Simulation summary

Compound	Symmetry	System	Theory	Remark	Result
gaseous AlMe2(NEtMe)	-	name: (ethylmethylamido)dimethylaluminium	ωB97M-V//ωB97X-D3(BJ)	-	vertical ionization energy 8.07 eV
tetragonal Re2Al	I4/mmm	complex of one Re atom on an Al site and one Al vacancy	r2SCAN meta-GGA	not checked against measurements; uses lower magnetic states in which it wasn't relaxed	migration volume (along c) 6.0 Å³; magnitude of the saddle's imaginary frequency (along c) 3.1 THz
Hf0.5Zr0.5O2 with the monoclinic P21/c structure, Ca acceptors on 3.12% of the cation sublattice, O-site vacancies (1.56%) providing charge compensation	-	polar-phase (111) in-plane lattice, ε_∥ = +3%, this phase in its lowest-energy epitaxial orientation, single quasirandom Zr16Hf15CaO63 supercell	DFT (PBEsol)	not checked against measurements	shortest edge of the pseudocubic cell 4.979 Å; middle edge of the pseudocubic cell 5.146 Å; longest edge of the pseudocubic cell 5.344 Å
diamond cubic Si	Fd-3m	interstitial C, charge 0, C2v symmetry	RPBE at r2SCAN's lattice	-	bond length C-Si (the shortest at the defect, 64-site cell, one k-point) 1.750 Å
Si3Ge (P-4m2) with In on 4.17% of the Si sites (1.5×10²¹ cm⁻³)	-	ordered alloy, periodic array of neutral dopants, site beside 2 Si and 2 Ge, at the undoped r2SCAN lattice, site symmetry mm2, no spin-orbit coupling	r2SCAN meta-GGA	the same calculation in HSE06 missed its lab check; another form is close in energy, and other methods may prefer it; the mass is rough, as the band is strongly mixed	optical effective mass of the holes 0.379 m_e; unscreened plasma energy 2.34 eV
the reaction cyclo[CCHCH2CHCHCHCHCH]* → cyclo[CCCH2CHCHCHCHCH]* + H* on Cu(111)	-	-	harmonic transition-state theory on rev-vdW-DF2	this method missed its lab check on barriers	log10 of the forward rate constant in s⁻¹ (200 °C) 3.4; log10 of the forward rate constant in s⁻¹ (300 °C) 5.2; log10 of the forward rate constant in s⁻¹ (400 °C) 6.5; log10 of the backward rate constant in s⁻¹ (300 °C, per site at unit coverages) 6.4
complex of one oxygen vacancy and 2 additional hydrogen atoms near the boundary between an amorphous Al2O3 film and bixbyite-phase In2O3(001)	-	z = 1.9 Å into amorphous Al2O3, with z = 0 at interface 1	HSE06 hybrid DFT	one site in one model; one charge is only metastable; the passivant doesn't stay bonded at the defect; includes a wider rearrangement of the stack; this method missed its lab check	transition level above valence band of bixbyite In2O3 (+4/+2) 2.87 eV
low-density a-InGaZnO4 model with ρ = 5.24 g·cm⁻³	-	O atom (neighbours Ga at 1.82 Å (which has 3 O), Zn at 2.01 Å (4 O), In at 2.06 Å (6 O); 2.92 Å from the defect) at an O vacancy (charge +1; the missing O was bonded to 1 Ga and 2 Zn; nearest metals Ga at 1.8 Å, Zn at 2.0 Å, Zn at 2.2 Å, Zn at 3.0 Å and Ga at 3.6 Å)	r2SCAN meta-GGA	a learned potential made the glass; this form is never the stable one in HSE06	net s spin on the atom (in its PAW sphere) 0.006 electrons; net p spin on the atom (in its PAW sphere) 0.094 electrons
β-Si3N4	-	missing nitrogen atom neighboring an interstitial hydrogen atom (v_{N}–H_{i}), charge -3, Cs symmetry, local vibrational mode: the highest of 2, mainly a stretch of Si-H	r2SCAN meta-GGA	-	harmonic wavenumber 1769 cm-1; harmonic wavenumber (D in place of the defect's H) 1269 cm-1; harmonic wavenumber (³⁰Si in place of ²⁸Si at a Si 1.56 Å from the defect's H) 1767 cm-1
monoclinic Ga2O3	-	missing oxygen atom neighboring a missing oxygen atom (VO–VO), 3-fold Ga-coordinated O site (mean distance 1.91 Å) and 3-fold Ga-coordinated O site (mean distance 1.87 Å), total magnetic moment 1 μB for q = +3 and 0 μB for q = +2, metastable configuration for q = +3	HSE06 hybrid DFT	one charge is never the lowest (negative U); the pair isn't bound at some charges; such values missed their lab check	emission width at 0 K (electron capture at charge +3) 0.52 eV
Al3Sc	Pm-3m	Ar trapped at a vacancy of Al, Ar next to 4 Sc and 8 Al	RPBE on rescaled r2SCAN geometries	not checked against measurements; the small cell strains the interstitial, raising its energy	binding energy of interstitial Ar to the vacancy (positive if they attract, without zero-point energy) 3.41 eV; binding energy of interstitial Ar to the vacancy (positive if they attract, with zero-point energy from r2SCAN) 3.41 eV
dissociation of adsorbed CH3CH2I into adsorbed C2H5 and I on Ru(0001)	-	-	RPBE//rev-vdW-DF2	not checked against measurements	reaction energy (each species adsorbed separately) -1.32 eV